Computed values

monoclinic zirconia, N_O-Cl_O associate, charge +3, spin 1/2, on the O site with 3 Zr at a mean 2.09 Å and the O site with 3 Zr at a mean 2.09 Å, about C1 symmetry, nucleus: Zr with 7 O at 2.03 to 2.28 Å, 3.1 Å from the atom with the most spin | HSE06 (remark: the isotropic part is numerically unsure by about 3 MHz; the isotropic part lacks core polarization) | isotropic ⁹¹Zr hyperfine coupling a: -19.3 MHz
HfZrO4 (space group Pc), C on O's site next to C on O's site, polar orthorhombic phase, Hf and Zr in alternate (001) planes, charge +1, spin 1/2, on the O site with 2 Hf and 2 Zr at a mean 2.19 Å and the O site with 2 Hf and 2 Zr at a mean 2.19 Å, about C1 symmetry, nucleus: Zr with 5 O at 2.04 to 2.25 Å and 2 C at 2.24 to 2.27 Å, 2.24 Å from the atom with the most spin | PBEsol on HSE06 geometries (remark: hardly checked against measurements for such a metal; this charge is never the stable one; much of the isotropic part may be the PAW potential's error; the isotropic part is numerically unsure by about 3 MHz; the orbital term is left out, and may be large; the isotropic part lacks core polarization) | isotropic ⁹¹Zr hyperfine coupling a: 24.4 MHz